{"formula": "tantalum heminitride", "sg": "P-31m", "case": "K_Ta", "xc": "r2SCAN meta-GGA", "partial charge on potassium from Bader analysis [e]": 0.50, "μ(K) [μ_B]": 0, "defect relaxation volume [Å3]": 7.2, "d_min(K-N) [angstrom]": 2.32, "d_min(K-Ta) [angstrom]": 2.98}